Simulation summary

TASK run on YbPdPtPb (space group #123), 2/2 SL finished: reflectance R at λ = 589 nm = 69.27 %, index of refraction at 589 nm = 2.015, imaginary refractive index (589 nm) = 4.140, index of refraction at 193 nm = 1.190, imaginary refractive index (193 nm) = 1.756
DD-RSH-CAM run on CaMg2S3 (space group P-3m1) finished: computed E_gap = 4.39 eV